Simulation summary

Formula & Symmetry & Case & Functional & Remark & Result \\
\hline
Ag2 Ge1 Mg1 S4 & I-4, #82 & - & MACE-MPA-0 (machine-learned potential) & - & V/N 23.0 Å³/atom \\
ScGa2Al2N5 & R3m & - & SevenNet-l3i5 (machine-learned potential) & - & bulk modulus B 173 GPa \\
Ag1 Hg2 In1 S4 & Cm, #8 & - & HISS+SOC & - & electron band mass 0.13 m_0 \\
ordered Cs$_{0.5}$Rb$_{0.5}$InI$_{3}$ & Cm, #8 & on the lattice of CsRbIn2Br6 & HSE06 hybrid DFT & - & theoretical smallest direct gap 2.658 eV \\
TaZr2 & I4/mmm & - & vdW-DF2 & - & formation enthalpy 0.15 eV/atom \\
Ge1 S1 Sn2 Te2 & P3m1, #156 & - & DFT (PBEsol) & without LO-TO splitting & highest phonon wavenumber at q = 0 (without LO–TO splitting) 194 cm⁻¹ \\
Au2 Mg1 Pd3 & P-3m1, #164 & on the lattice of MgPd3Cu2 & PET-OMat-S (machine-learned potential) & without LO-TO splitting & highest phonon wavenumber at q = 0 (without LO–TO splitting) 306 cm⁻¹ \\
Ge1 O6 Pt2 & C2/m, #12 & - & rVV10 & without LO-TO splitting & highest phonon wavenumber at q = 0 (without LO–TO splitting) 581 cm⁻¹ \\
Ca1 Co2 O6 & P-31m, #162 & +2.25% uniaxial strain along [11-20] & DFT (PBEsol) & - & V/N 11.2 Å³/atom \\
Ag1 I6 K2 Y1 & R3, #146 & - & r2SCAN+SOC & - & formation enthalpy -1.51 eV/atom \\
N1 Na1 O2 & C2, #5 & - & DFT (PBEsol) & - & avg. NN distance at the Na site (8 neighbors) 2.553 Å \\
Nb1 Rb1 Se3 & Cmc2$_{1}$, #36 & +2% biaxial strain in the (001) plane, other dimensions held & r2SCANh & - & theoretical smallest direct gap 0.643 eV \\
Ag1 Al1 Cu2 & P4mm, #99 & - & DFT (PBEsol) & - & lowest zone-center optical phonon frequency (negative if imaginary) 116.4 cm⁻¹; phonon-induced electrical resistivity parallel to the basal plane at room temperature 5.476 micro-ohm cm; c-axis resistivity due to electron-phonon scattering at room temperature 6.122 micro-ohm cm; electron-phonon coupling constant λ 0.305; average distance an electron travels between collisions at room temperature 15.22 nm \\
Cu1 Pt1 V1 W1 & Pmmm, #47 & - & HSE06 hybrid DFT & - & V/N 13.8 Å³/atom \\
ordered BeZn$_{0.5}$Hg$_{0.5}$S$_{2}$ & P-42m, #111 & -1% biaxial strain in the (001) plane & DFT-LDA & - & theoretical smallest direct gap 1.789 eV \\
L12 CrNi$_{3}$ & Pm-3m, #221 & - & WC & - & magnetization M 0.55 μB/atom \\
Sn1 Te4 Zn3 & P-43m, #215 & - & PET-OMat-S (machine-learned potential) & without LO-TO splitting & highest phonon wavenumber at q = 0 (without LO–TO splitting) 153 cm⁻¹ \\
Hf2 Ir1 Mn1 & Fm-3m, #225 & - & HSE06 hybrid DFT & - & density of states N(E) averaged over approximately E$_{F}$ ± 0.2 eV 0.108 states/eV per atom \\
Pt2 Sc1 Zn3 & P6/mmm, #191 & - & r2SCAN meta-GGA & - & formation enthalpy -0.73 eV/atom \\
Be1 O2 Zn1 & I-42d, #122 & - & HSE06 hybrid DFT & - & theoretical band gap 4.57 eV \\
layered LiCoO2 & R-3m & +3.6% uniaxial strain along [1-100], other dimensions held & DFT (PBEsol) & - & strain energy E$_{s}$ 11.18 meV per atom; uniaxial stress (+ tensile, − compressive) 12.30 GPa \\
Ba1 Cu1 Sr1 & I4mm, #107 & - & r2SCAN meta-GGA & - & electrical resistivity at 300 K 48.7 micro-ohm cm \\
Ba2ZrNbO6 & Fm-3m & at 6 GPa & DFT (PBEsol) & - & V/N 13.6 Å³/atom \\
As4 B3 In1 & R3m, #160 & at 10 GPa & DFT (PBEsol) & - & V/N 14.9 Å³/atom \\